Calculations on ordered GaP₀.₈As₀.₂ (space group R3m, rhombohedral) with HSE06 yield an electron band mass of 0.31 m0.